At the DD-RSH-CAM with spin-orbit coupling level, AgAuO2 [P21/c] shows a theoretical energy by which the lowest direct gap exceeds the band gap with the DD-RSH-CAM functional of 0.26 eV.